{"compound": "RhPdCuAl", "space_group": "F-43m", "method": "vdW-DF-cx", "V/N [Å³/atom]": 13.2}
{"compound": "Sc₅Y₃N₈", "space_group": "R3̄m, No. 166", "method": "PBEsol", "V/N [Å³/atom]": 12.3}
{"compound": "Pd₃In", "space_group": "Pm3̄m, No. 221", "method": "rev-vdW-DF2", "V/N [Å³/atom]": 16.1}
{"compound": "SnPbGe₂Si₈", "space_group": "P1, No. 1", "method": "HISS", "V/N [Å³/atom]": 22.5}